Computed values

formula  symmetry  theory  result
intermetallic CaMg₂Ag  Cmcm  r²SCAN  colour CIELAB (L*) 86; colour CIELAB (a*) 0.00; colour CIELAB (b*) -7; colour CIELAB (C*) 7
intermetallic CoPdCu  P4/nmm  r²SCAN  energy of formation -0.02 eV/atom
NpNi₂Ge₂ (neptunium nickel germanide)  I4/mmm  r²SCAN  net moment 0.00 μB/atom
intermetallic PdPtAu₂  R3m  r²SCAN  interband ε2 (3 eV) 9.4; interband ε2 (5 eV) 5.2